vdW-DF3-opt1 gives the (110) surface of Sc5ZrIn4 (space group P4/mmm) (4.6 Å film) (remark: doubtful: it includes the strain energy of another functional's geometry) a surface energy of 1.22 J/m².
HSE12 predicts that titanium palladium nickel germanide (TiPdNi2Ge2) (space group P4mm) has a DOS near EF (about ±0.4 eV) of 0.293 states/eV per atom, a spin polarization near the Fermi level of -0.18 % and a maximum atom-resolved spin moment of 0.833 μ_B.
r2SCAN gives Mg3Ag2Al7 intermetallic (space group R-3m) an a of 5.426 angstrom and a c-axis length of 25.86 angstrom.
PBEsol+SOC gives ruthenium telluride (Ru2Te3) (space group R-3) a DOS near EF (about ±0.4 eV) of 0.716 states/eV per atom.
r2SCAN gives Na replacing Hg (NaHg) in beta-mercuric sulfide (space group F-43m) (site fraction 1/16) a ΔE_sub of -0.92 eV.
r2SCAN predicts that the (110) surface plane of yttrium platinum telluride (Y5PtTe4) (space group I4/mmm) (11.9 Å thin film) has a surface energy of 0.49 J/m².
HSE06 gives the (001) surface plane of calcium lanthanum telluride (CaLa4Te5) (space group I4/mmm) (16.0 Å thin film) a calculated band gap of 0.00 eV.
r2SCAN+SOC predicts that the (100) surface of SrScPt2Zn (space group I-4m2) (10.4 Å film) has a DOS near EF (about ±0.2 eV) of 0.430 states/eV per atom.
rev-vdW-DF2 predicts that Al replacing Sn (AlSn) in L21 ZrRu2Sn (site fraction 1/8) has a ΔE_sub of -1.03 eV.
r2SCAN predicts that a (100) film of Mn2AlSi (about 8 Å thick (on the ordered crystal's own axes), with In for the outermost Al) has a DOS near EF (about ±0.2 eV) of 0.307 states/eV per atom, a spin polarization near the Fermi level of -52.91 % and a maximum atom-resolved spin moment of 3.424 μ_B.
PET-OMat-S (machine-learned potential) predicts that Au replacing Ag (AuAg) in cesium silver niobium sulfide (Cs2AgNbS4) (space group P-1) (site fraction 1/4) has a ΔE_sub of 0.31 eV.
HSE06 predicts that Ba4PtAg2 (space group C2/m) has a calculated band gap of 0.00 eV.
r2SCAN+D4 gives the (100) surface plane of KAuO2 (potassium aurate(III)) (space group Cmcm) (10.8 Å thin film) an electron affinity χ of 2.73 eV.
r2SCAN+D3(BJ) gives the (010) surface of CaAg2ZnF8 (space group C2/m) (10.3 Å film) a WF of 7.33 eV.
PBEsol predicts that the (100) surface plane of cesium actinium fluoride (CsAc2F7) (space group Cmmm) (15.5 Å thin film) has a valence band maximum below the vacuum level of 7.40 eV.
r2SCAN+rVV10 gives the (001) surface plane of sodium uranium oxide (Na4UO5) (space group I4/m) (4.6 Å thin film) an electron affinity χ of 2.09 eV.